Relaxed structures from a DFT study of O on P's site at the perfect screw dislocation in InP (F-43m)

They can include metastable forms and reference structures, such as a clean host or a free molecule. Learned potentials proposed many of the starting structures, and made any amorphous part.

The defect in the dipole's cell (In288OP287, net moment 1 μB), relaxed in r2SCAN:
576
Lattice="22.1075 -20.4519 2.0873 21.4886 20.4519 -2.0897 0 0 16.707" pbc="T T T"
In 31.325 10.637 -1.019
P 14.406 9.714 -0.782
P 28.901 9.836 -0.798
In 14.395 7.16 -0.701
P 26.503 6.415 -0.616
P 21.652 9.805 -0.565
In 16.811 10.589 -0.625
In 24.062 10.677 -0.611
P 16.811 13.144 -0.583
In 26.461 14.111 -0.633
P 19.254 6.375 -0.544
In 21.66 7.249 -0.528
P 24.052 13.236 -0.532
In 19.212 14.025 -0.495
P 19.182 16.578 -0.331
In 21.579 17.464 -0.313
In 42.362 0.417 0.034
P 21.49 20.01 -0.015
In 6.017 0.501 0.111
In 31.298 0.523 0.279
In 14.696 -3.076 0.407
P 5.915 3.041 0.418
In 29.375 -3.055 0.457
In 37.396 3.729 0.465
P 12.345 -4.048 0.737
P 35.005 2.796 0.665
In 8.323 3.852 0.679
In 12.285 -6.567 0.821
P 8.329 6.42 0.784
P 31.691 -7.248 0.949
In 32.559 7.217 0.921
In 31.659 -9.811 1.012
P 10.764 9.76 1.048
P 32.554 9.783 1.032
In 10.752 7.198 1.144
P 9.839 -7.253 1.188
P 30.119 6.481 1.243
In 34.088 -6.411 1.307
In 30.143 3.944 1.304
In 13.192 10.558 1.28
In 27.696 10.701 1.318
P 34.047 -3.84 1.42
P 13.227 2.89 1.377
P 15.618 6.332 1.423
P 27.696 13.265 1.417
P 11.144 -0.613 1.518
In 18.027 7.2 1.529
In 25.289 7.275 1.473
P 18.024 9.757 1.478
P 25.283 9.835 1.461
In 20.43 10.634 1.526
In 15.611 13.986 1.508
In 7.337 -2.876 1.569
P 27.771 2.944 1.577
In 15.626 3.774 1.576
P 22.878 6.406 1.563
P 20.42 13.19 1.592
In 22.825 14.066 1.577
P 4.939 -3.782 1.65
In 36.467 -3.048 1.689
P 20.494 2.966 1.72
In 22.894 3.85 1.704
P 22.787 16.619 1.758
In 27.747 0.357 1.873
P 25.347 -0.436 2.011
In 13.453 0.381 1.995
In 20.585 0.422 2.03
P 18.196 -0.469 2.095
P 36.307 -0.51 2.06
In 38.719 0.383 2.123
In 2.379 0.457 2.09
P 7.232 -0.354 2.177
P 23.152 -3.839 2.349
P 20.804 -17.486 2.411
In 23.203 -16.599 2.417
In 18.283 -3.018 2.371
In 25.573 -2.966 2.372
P 15.884 -3.895 2.52
P 38.655 2.923 2.517
In 4.715 3.877 2.526
P 23.183 -14.043 2.568
In 18.326 -13.268 2.61
In 25.59 -13.175 2.648
In 20.74 -9.827 2.613
P 20.737 -7.267 2.552
In 23.143 -6.391 2.56
P 15.918 -14.15 2.719
P 18.332 -10.704 2.669
P 25.597 -10.613 2.673
P 28.023 -7.179 2.721
In 15.894 -6.451 2.664
P 30.517 -3.785 2.741
In 11.032 -3.02 2.696
In 28.005 -9.738 2.82
P 9.551 3.126 2.84
In 33.794 3.77 2.835
In 13.488 -9.863 2.888
P 13.491 -7.306 2.923
In 30.453 -6.351 2.963
P 33.787 6.341 2.96
In 9.48 0.59 3.09
In 31.265 0.607 3.176
In 31.334 10.667 3.156
In 8.627 -6.332 3.32
P 11.987 6.339 3.285
P 35.323 -7.345 3.362
P 31.353 3.144 3.392
In 11.988 3.769 3.396
In 28.904 7.298 3.365
P 14.397 9.738 3.412
P 28.908 9.856 3.386
P 8.659 -3.756 3.52
P 26.505 6.409 3.543
In 14.402 7.179 3.487
In 26.46 14.101 3.537
In 32.884 -3.03 3.565
In 26.534 3.843 3.64
P 19.243 6.357 3.633
In 21.651 7.238 3.643
P 21.648 9.795 3.611
In 16.809 10.594 3.56
In 24.058 10.67 3.561
P 16.806 13.151 3.61
P 24.051 13.227 3.642
P 37.703 -3.915 3.749
P 16.85 2.917 3.712
In 19.209 14.031 3.692
In 3.699 -2.947 3.787
P 24.121 2.996 3.795
In 19.258 3.8 3.782
In 40.092 -3.021 3.867
P 19.173 16.585 3.867
In 21.571 17.472 3.878
P 29.012 -0.369 4.019
P 40.013 -0.473 4.147
P 21.802 -0.448 4.123
In 16.887 0.38 4.119
In 24.178 0.449 4.082
P 14.449 -0.487 4.242
P 3.53 -0.413 4.171
In 42.398 0.419 4.184
P 21.466 20.018 4.186
In 35.27 0.374 4.264
In 5.902 0.457 4.253
In 21.914 -2.993 4.412
P 24.423 -17.449 4.487
In 19.572 -16.65 4.524
P 19.512 -3.875 4.458
P 26.751 -3.791 4.544
In 19.523 -6.429 4.636
In 14.627 -3.033 4.579
In 29.144 -2.874 4.635
P 5.941 3.02 4.599
P 19.555 -14.091 4.683
P 26.803 -14.02 4.742
In 21.961 -13.213 4.662
P 21.959 -10.654 4.705
In 24.368 -9.781 4.745
P 17.121 -7.303 4.735
P 24.366 -7.221 4.669
P 32.951 -0.62 4.7
In 37.432 3.775 4.656
In 14.714 -13.285 4.84
In 17.123 -9.861 4.771
In 26.776 -6.348 4.767
In 29.211 -13.171 4.929
P 14.719 -10.729 4.932
P 29.214 -10.615 4.925
P 12.189 -3.778 4.885
P 35.035 2.889 4.853
In 8.324 3.964 4.903
In 12.232 -6.373 4.989
P 8.317 6.497 4.978
P 31.654 -7.268 5.086
In 32.55 7.218 5.091
In 31.639 -9.825 5.179
P 10.757 9.784 5.227
P 32.551 9.784 5.202
In 10.757 7.222 5.321
P 9.834 -7.216 5.368
In 34.101 -6.574 5.44
P 30.121 6.453 5.429
P 34.164 -4.057 5.533
In 30.114 3.895 5.516
In 13.182 10.578 5.487
In 27.684 10.706 5.494
P 13.21 2.831 5.597
P 15.614 6.306 5.603
In 25.283 7.269 5.634
P 25.279 9.828 5.632
P 27.679 13.26 5.598
In 7.36 -2.92 5.722
P 22.874 6.403 5.733
In 18.024 7.189 5.709
P 18.024 9.749 5.657
In 20.433 10.629 5.704
In 15.588 13.987 5.696
P 4.947 -3.797 5.823
P 27.711 3.049 5.769
In 15.616 3.742 5.768
P 20.428 13.188 5.769
In 22.834 14.068 5.753
In 36.511 -3.08 5.854
P 20.496 2.963 5.888
In 22.897 3.85 5.864
P 22.799 16.624 5.936
In 27.77 0.509 6.043
In 9.456 0.555 6.044
P 18.186 -0.484 6.186
P 36.562 -0.541 6.228
P 25.381 -0.393 6.195
In 20.565 0.416 6.159
P 7.117 -0.412 6.306
In 38.895 0.395 6.296
In 2.369 0.457 6.308
In 13.351 0.346 6.433
P 23.104 -3.831 6.546
In 18.262 -3.028 6.514
P 20.806 -17.487 6.584
In 23.204 -16.605 6.59
P 15.868 -3.911 6.645
In 25.498 -2.929 6.571
P 23.184 -14.049 6.742
P 20.733 -7.262 6.736
In 23.137 -6.386 6.736
P 38.687 2.925 6.69
In 4.712 3.878 6.678
In 18.337 -13.251 6.791
In 25.59 -13.177 6.824
P 25.585 -10.619 6.847
In 20.741 -9.821 6.794
In 15.892 -6.465 6.821
P 30.43 -3.81 6.804
P 15.93 -14.117 6.909
P 18.334 -10.691 6.855
P 27.992 -7.205 6.889
In 13.484 -9.865 7.024
In 27.997 -9.765 6.988
P 13.48 -7.306 7.019
P 32.948 -0.614 6.96
P 9.541 2.992 6.973
In 33.749 3.781 7.027
In 30.407 -6.365 7.098
In 11.041 -3.128 7.129
P 33.771 6.35 7.136
In 31.327 10.649 7.335
In 8.608 -6.351 7.512
In 32.846 -3.123 7.473
P 11.966 6.351 7.465
In 28.896 7.316 7.525
P 35.288 -7.323 7.589
P 11.148 -0.611 7.611
P 31.331 3.032 7.563
In 11.938 3.782 7.552
P 14.403 9.714 7.583
P 28.899 9.864 7.559
P 8.613 -3.792 7.734
P 26.49 6.456 7.727
In 14.396 7.159 7.661
In 16.809 10.59 7.737
In 24.069 10.67 7.739
In 26.465 14.109 7.722
In 26.492 3.909 7.847
P 19.261 6.369 7.811
In 21.669 7.243 7.823
P 21.658 9.8 7.79
P 16.804 13.146 7.784
P 24.058 13.23 7.822
P 16.891 2.928 7.896
In 19.208 14.025 7.865
P 37.672 -3.915 7.965
In 3.713 -2.935 7.96
P 24.098 3.014 7.976
In 19.288 3.817 7.959
P 19.165 16.577 8.05
In 40.064 -3.024 8.065
In 21.566 17.462 8.054
P 28.877 -0.399 8.189
In 35.139 0.337 8.189
In 24.126 0.468 8.23
P 21.743 -0.434 8.294
In 17.102 0.4 8.295
P 14.769 -0.534 8.395
P 39.988 -0.481 8.4
P 3.619 -0.395 8.353
In 42.369 0.417 8.398
In 31.215 0.59 8.405
P 21.487 20.009 8.351
In 6.019 0.503 8.469
P 19.452 -3.872 8.633
In 21.839 -2.979 8.58
P 24.417 -17.445 8.667
In 19.592 -16.636 8.704
P 26.721 -3.797 8.711
In 29.128 -2.906 8.743
In 21.969 -13.211 8.837
P 24.356 -7.227 8.845
In 19.508 -6.427 8.815
In 14.702 -3.075 8.759
P 5.918 3.044 8.777
In 37.406 3.744 8.813
P 19.564 -14.083 8.86
P 26.805 -14.015 8.92
P 21.961 -10.654 8.882
In 24.368 -9.786 8.923
P 17.1 -7.293 8.916
In 26.758 -6.353 8.935
In 14.699 -13.261 9.022
In 17.108 -9.854 8.952
P 35.002 2.83 8.993
In 8.326 3.86 9.037
In 29.207 -13.145 9.138
P 14.692 -10.695 9.109
P 29.216 -10.591 9.111
P 12.35 -4.044 9.09
P 8.33 6.43 9.145
In 12.29 -6.563 9.175
P 31.626 -7.216 9.251
In 32.562 7.233 9.277
In 31.641 -9.784 9.357
P 10.737 9.817 9.416
P 32.557 9.796 9.387
P 9.842 -7.244 9.541
In 10.742 7.241 9.505
In 34.034 -6.39 9.608
P 30.119 6.513 9.595
In 13.176 10.588 9.627
P 33.985 -3.812 9.699
P 13.232 2.891 9.734
In 30.139 3.982 9.654
In 27.699 10.705 9.684
P 15.624 6.332 9.78
In 25.29 7.283 9.838
P 18.028 9.755 9.834
P 25.286 9.841 9.82
P 27.7 13.268 9.776
In 7.341 -2.875 9.924
P 11.148 -0.612 9.873
P 27.726 3.093 9.924
In 15.632 3.774 9.933
P 22.882 6.408 9.921
In 18.033 7.198 9.884
In 20.435 10.63 9.88
P 20.422 13.186 9.946
In 15.577 14.011 9.854
In 22.828 14.061 9.93
P 4.943 -3.783 10.007
In 36.416 -3.031 10.025
P 20.501 2.965 10.08
In 22.9 3.853 10.064
P 22.788 16.614 10.113
In 27.646 0.557 10.189
P 36.235 -0.491 10.377
P 25.304 -0.393 10.355
In 13.458 0.381 10.352
In 20.588 0.422 10.396
In 2.376 0.459 10.449
P 18.199 -0.469 10.455
P 7.236 -0.353 10.532
In 38.669 0.379 10.467
P 23.031 -3.848 10.702
In 18.283 -3.017 10.731
In 25.39 -2.932 10.687
P 20.806 -17.486 10.77
In 23.205 -16.599 10.774
P 23.182 -14.043 10.923
P 20.728 -7.271 10.911
In 23.135 -6.4 10.915
P 15.885 -3.895 10.876
P 38.641 2.921 10.87
In 4.718 3.887 10.882
In 18.329 -13.265 10.966
In 25.588 -13.174 11.001
P 18.329 -10.703 11.025
P 25.587 -10.613 11.027
In 20.737 -9.83 10.97
In 15.897 -6.45 11.02
P 30.462 -3.757 10.97
P 15.919 -14.14 11.071
P 27.993 -7.183 11.059
In 11.038 -3.019 11.051
In 13.492 -9.857 11.244
In 27.995 -9.744 11.166
P 9.553 3.13 11.194
In 33.78 3.767 11.193
P 13.494 -7.302 11.278
In 30.397 -6.322 11.283
In 31.371 0.557 11.286
P 33.786 6.339 11.31
In 9.484 0.593 11.443
In 31.337 10.666 11.516
P 11.987 6.353 11.63
P 35.284 -7.31 11.682
In 8.632 -6.33 11.677
P 31.348 3.09 11.693
In 11.988 3.779 11.745
In 28.918 7.289 11.739
P 28.914 9.85 11.749
In 32.829 -2.929 11.83
In 14.4 7.196 11.835
P 14.39 9.758 11.755
P 8.665 -3.755 11.874
P 26.505 6.439 11.921
In 16.805 10.606 11.905
In 24.061 10.667 11.922
P 16.793 13.163 11.947
In 26.461 14.1 11.893
In 26.53 3.882 12.043
P 19.249 6.355 11.989
In 21.655 7.237 12.003
P 21.652 9.794 11.966
P 24.054 13.224 11.997
In 19.2 14.034 12.037
P 37.614 -3.89 12.121
In 3.699 -2.948 12.14
P 16.856 2.916 12.068
In 19.264 3.799 12.141
In 40.028 -3.018 12.23
P 29.005 -0.168 12.249
P 24.126 3.012 12.166
P 19.156 16.589 12.207
In 21.559 17.472 12.223
In 28.75 -2.633 12.335
P 39.971 -0.468 12.496
P 3.532 -0.413 12.525
P 21.813 -0.439 12.495
In 16.892 0.379 12.48
In 42.367 0.418 12.536
In 24.187 0.468 12.46
P 21.456 20.019 12.529
P 14.454 -0.489 12.598
In 35.144 0.327 12.618
In 5.904 0.46 12.606
P 24.426 -17.444 12.844
P 19.502 -3.874 12.83
P 26.61 -3.79 12.848
In 21.896 -2.982 12.807
In 19.562 -16.653 12.879
In 14.634 -3.035 12.938
P 19.554 -14.092 13.039
In 21.961 -13.211 13.019
P 24.377 -7.21 13.029
In 19.523 -6.428 12.997
P 32.822 -0.648 12.981
P 5.943 3.024 12.952
In 37.404 3.757 13.012
P 26.809 -14.006 13.096
P 21.964 -10.649 13.062
In 17.123 -9.861 13.128
In 24.374 -9.773 13.105
P 17.121 -7.304 13.092
In 26.797 -6.351 13.123
In 14.714 -13.287 13.198
P 12.194 -3.779 13.242
P 35.008 2.864 13.206
In 29.215 -13.148 13.287
P 14.719 -10.731 13.287
P 29.217 -10.585 13.278
In 12.234 -6.373 13.346
In 8.325 3.971 13.255
P 8.319 6.506 13.33
In 31.618 -9.729 13.548
P 31.612 -7.138 13.464
In 32.554 7.198 13.451
P 10.757 9.806 13.563
P 32.551 9.768 13.558
P 9.836 -7.217 13.725
In 10.757 7.239 13.662
In 34.096 -6.534 13.777
P 30.139 6.387 13.784
In 13.183 10.599 13.835
P 34.002 -4.03 13.889
P 13.211 2.828 13.941
In 30.162 3.809 13.877
P 15.612 6.311 13.947
In 27.686 10.701 13.855
In 25.285 7.27 14.016
P 18.022 9.753 14
P 25.279 9.829 13.998
P 27.679 13.256 13.955
In 15.587 13.997 14.041
In 7.363 -2.921 14.074
P 27.74 3.019 14.14
In 15.613 3.746 14.117
P 22.875 6.406 14.097
In 18.021 7.193 14.056
In 20.431 10.632 14.053
P 20.425 13.19 14.112
In 22.832 14.07 14.102
P 4.95 -3.798 14.175
In 36.382 -3.06 14.231
In 22.902 3.854 14.238
P 20.501 2.966 14.251
P 22.8 16.626 14.275
In 27.848 0.476 14.441
In 9.456 0.555 14.394
P 18.195 -0.482 14.549
In 20.576 0.419 14.532
P 36.482 -0.526 14.598
P 25.436 -0.383 14.561
In 38.83 0.379 14.646
P 7.118 -0.413 14.657
In 2.362 0.458 14.656
In 13.348 0.343 14.784
P 20.801 -17.485 14.938
In 23.202 -16.596 14.943
P 23.141 -3.821 14.918
In 18.268 -3.026 14.889
P 15.873 -3.912 15.008
In 25.538 -2.906 14.981
P 38.67 2.916 15.044
In 4.711 3.882 15.028
P 23.198 -14.034 15.096
In 18.331 -13.256 15.146
P 20.744 -7.257 15.094
In 23.151 -6.379 15.1
In 25.606 -13.146 15.178
P 18.336 -10.693 15.21
P 25.625 -10.578 15.202
In 20.744 -9.818 15.151
In 15.891 -6.467 15.178
P 15.924 -14.129 15.264
In 28.042 -9.688 15.344
P 28.089 -7.095 15.254
P 9.54 2.991 15.322
In 13.482 -9.872 15.38
P 13.479 -7.312 15.374
In 33.748 3.741 15.402
In 11.039 -3.129 15.483
P 32.931 -0.71 15.532
P 33.771 6.32 15.497
In 30.527 -6.217 15.586
P 11.97 6.343 15.799
P 35.283 -7.301 15.933
In 8.607 -6.353 15.867
O 30.767 -4.103 15.924
In 11.938 3.776 15.895
In 28.908 7.28 15.871
In 32.761 -3.227 15.963
P 11.145 -0.612 15.962
P 31.35 2.943 15.96
P 8.611 -3.794 16.088
P 16.884 2.931 16.246
In 26.53 3.856 16.235
P 37.654 -3.905 16.292
In 3.714 -2.934 16.306
P 24.116 3.004 16.339
In 19.28 3.823 16.311
In 40.052 -3.021 16.404
P 29.011 -0.55 16.539
In 35.078 0.252 16.646
In 17.095 0.403 16.647
In 24.168 0.459 16.606
P 14.765 -0.535 16.747
P 39.98 -0.478 16.735
P 3.617 -0.395 16.698
P 21.776 -0.436 16.654
P 24.415 -17.443 17.018
P 19.487 -3.866 16.997
P 26.883 -3.812 17.04
In 21.889 -2.982 16.967
In 19.576 -16.642 17.056
P 19.563 -14.087 17.213
In 21.968 -13.211 17.189
P 21.97 -10.652 17.234
P 24.377 -7.224 17.201
In 19.512 -6.422 17.17
P 26.808 -14.01 17.272
In 17.107 -9.856 17.306
In 24.38 -9.782 17.278
P 17.104 -7.294 17.271
In 26.782 -6.359 17.302
In 14.694 -13.274 17.379
In 29.208 -13.137 17.489
P 14.692 -10.704 17.464
P 29.224 -10.579 17.465
